Calculated properties

SrNi2(PO4)2 [P-1, triclinic], T/K = 600
functional: r2SCAN+U
κ_lat: 1.4 W m-1 K-1
isotopically pure lattice thermal conductivity: 1.4 W m-1 K-1
polycrystalline lattice thermal conductivity (100 nm grain size): 1.3 W m-1 K-1
lattice thermal diffusivity: 0.46 mm²/s
isochoric heat capacity per unit volume: 3.15 MJ/(m³ K)
specific-heat-weighted anharmonic phonon linewidth in percent of frequency: 6.4

Ba2Sc2O5 [Pbam, orthorhombic], T/K = 600
functional: DFT-r2SCAN
κ_lat: 2.4 W m-1 K-1
isotopically pure lattice thermal conductivity: 2.4 W m-1 K-1
polycrystalline lattice thermal conductivity (100 nm grain size): 2.0 W m-1 K-1
lattice thermal diffusivity: 0.95 mm²/s
isochoric heat capacity per unit volume: 2.52 MJ/(m³ K)
specific-heat-weighted anharmonic phonon linewidth in percent of frequency: 5.5

Cu2MnCr3Se8 [R-3m], at 300 K
functional: DFT-r2SCAN
remark: metallic, and in good metals electrons carry most of the heat; the lattice part leaves out scattering by electrons, so may be too high
phonon thermal conductivity along the a axis: 10 W m-1 K-1
phonon thermal conductivity along b: 10 W m-1 K-1
κ_L along c: 9.9 W m-1 K-1

MgAu2F8 [P21/c, monoclinic], T/K = 300
functional: DFT-r2SCAN
phonon thermal conductivity along the a axis: 2.4 W m-1 K-1
phonon thermal conductivity along b: 0.88 W m-1 K-1
κ_L along c: 1.8 W m-1 K-1

ordered InSb0.5P0.5 [I-42d, tetragonal], T/K = 300
functional: r2SCAN+rVV10
phonon thermal conductivity along the a axis: 14 W m-1 K-1
phonon thermal conductivity along b: 14 W m-1 K-1
κ_L along c: 13 W m-1 K-1

ErMnO3 [Pnma], at 600 K
functional: r2SCAN+U
phonon thermal conductivity along the a axis: 2.5 W m-1 K-1
phonon thermal conductivity along b: 3.1 W m-1 K-1
κ_L along c: 2.8 W m-1 K-1

BaLaSi4N7 [P63mc, hexagonal], T/K = 300
functional: DFT-r2SCAN
κ_lat: 3.5 W m-1 K-1
isotopically pure lattice thermal conductivity: 3.6 W m-1 K-1
polycrystalline lattice thermal conductivity (100 nm grain size): 2.5 W m-1 K-1
lattice thermal diffusivity: 1.7 mm²/s
isochoric heat capacity per unit volume: 2.10 MJ/(m³ K)
specific-heat-weighted anharmonic phonon linewidth in percent of frequency: 2.1

SiSeS [Ima2, orthorhombic], T/K = 600
functional: r2SCAN+rVV10
κ_lat: 2.0 W m-1 K-1
isotopically pure lattice thermal conductivity: 2.1 W m-1 K-1
polycrystalline lattice thermal conductivity (100 nm grain size): 1.7 W m-1 K-1
lattice thermal diffusivity: 1.4 mm²/s
isochoric heat capacity per unit volume: 1.51 MJ/(m³ K)
specific-heat-weighted anharmonic phonon linewidth in percent of frequency: 4.7

NaBa3TaO6 [R-3c], at 600 K
functional: DFT-r2SCAN
κ_lat: 1.9 W m-1 K-1
isotopically pure lattice thermal conductivity: 1.9 W m-1 K-1
polycrystalline lattice thermal conductivity (100 nm grain size): 1.6 W m-1 K-1
lattice thermal diffusivity: 0.80 mm²/s
isochoric heat capacity per unit volume: 2.39 MJ/(m³ K)
specific-heat-weighted anharmonic phonon linewidth in percent of frequency: 6.3

Na5Dy4Si4O16F [I-4, tetragonal], T/K = 300
functional: DFT-r2SCAN
phonon thermal conductivity along the a axis: 1.5 W m-1 K-1
phonon thermal conductivity along b: 1.5 W m-1 K-1
κ_L along c: 2.1 W m-1 K-1

Dy2Cu(SO4)2(TeO3)2 [P-1, triclinic], T/K = 600
functional: DFT-r2SCAN
κ_lat: 1.3 W m-1 K-1
isotopically pure lattice thermal conductivity: 1.3 W m-1 K-1
polycrystalline lattice thermal conductivity (100 nm grain size): 1.2 W m-1 K-1
lattice thermal diffusivity: 0.48 mm²/s
isochoric heat capacity per unit volume: 2.77 MJ/(m³ K)
specific-heat-weighted anharmonic phonon linewidth in percent of frequency: 5.8

ZrRuI6 [P31m, trigonal], T/K = 300
functional: r2SCAN+rVV10
κ_lat: 1.4 W m-1 K-1
isotopically pure lattice thermal conductivity: 1.4 W m-1 K-1
polycrystalline lattice thermal conductivity (100 nm grain size): 1.1 W m-1 K-1
lattice thermal diffusivity: 1.3 mm²/s
isochoric heat capacity per unit volume: 1.12 MJ/(m³ K)
specific-heat-weighted anharmonic phonon linewidth in percent of frequency: 1.9